Calculated properties

optB86b-vdW gives orthorhombic SnPbSe2 (Amm2) a CBM effective mass of 0.20 m₀.
r²SCAN predicts that rhombohedral Ge7S2SeTe4 (R3m) (+1.6% biaxial strain in the (0001) plane, other dimensions held) (remark: doubtful: the result may have an error that comes from the set-up or the analysis) has a CBM effective mass of 0.27 m₀.
r2SCAN+rVV10 predicts that trigonal ZrHf2S5Se (P3m1) has a CBM effective mass of 0.71 m₀.
r²SCAN predicts that triclinic ordered Hf0.75Zr0.25O2 (P-1) has a CBM effective mass of 0.98 m₀.
HSE06 gives monoclinic Rb2TeBr2Cl2I2 (C2/m) (-4.5% uniaxial strain along [010], other dimensions held) (remark: doubtful) a CBM effective mass of 0.48 m₀.
BLYP predicts that orthorhombic ordered Mg0.4Zn0.6O (Imm2) has a CBM effective mass of 0.26 m₀.
r²SCAN predicts that triclinic InAgP2SeS5 (P1) has a CBM effective mass of 0.34 m₀.
rev-vdW-DF2 predicts that rhombohedral ordered Hf0.75Zr0.25S2 (R-3m) has a CBM effective mass of 0.44 m₀.
HSE06 gives orthorhombic ordered MgP0.5As1.5 (Cmc21) a CBM effective mass of 0.44 m₀.
GLLB-SC predicts that orthorhombic Ag3PS4 (Pmn21) has a CBM effective mass of 0.25 m₀.
r²SCAN gives tetragonal ZnMg2Ge2O7 (P-421m) a CBM effective mass of 0.35 m₀.
rev-vdW-DF2 gives rhombohedral Al2MgS4 (R-3m) (remark: doubtful) a CBM effective mass of 0.27 m₀.
LDA gives rhombohedral ordered K0.5Li0.5NbSe3 (R3) a CBM effective mass of 0.88 m₀.
r2SCAN+D3(BJ) predicts that triclinic C4H8N10S8 (P-1) (remark: doubtful) has a CBM effective mass of 1.91 m₀.
PBEsol predicts that SrMg2Ti2O7 (P1) (remark: doubtful: it relaxed to a cell whose proportions differ from the given one's by over 8%) has a CBM effective mass of 1.82 m₀.
vdW-DF2 gives monoclinic Mg3Sr2BaO6 (C2) (+3% shear strain between [100] and [010]) a CBM effective mass of 0.40 m₀.